1. low-density amorphous structure of InGaZnO₄ at 4.75 grams per cubic centimetre, O atom (bonded to 1 In, 1 Ga and 1 Zn; 3.01 Å from the defect) at an O vacancy (charge 0; the missing O was bonded to 1 In, 1 Ga and 1 Zn; nearest metals Ga at 1.5 Å, In at 1.9 Å, Zn at 2.2 Å, Ga at 3.3 Å and Ga at 3.4 Å): r2SCAN (remark: not checked against measurements; a learned potential made the glass; with the core hole its sign may differ) initial-state chemical shift of the O 1s binding energy from its mean in the defect-free film -0.75 eV, initial-state ΔBE(O 1s) vs. the same atom without the defect -0.15 eV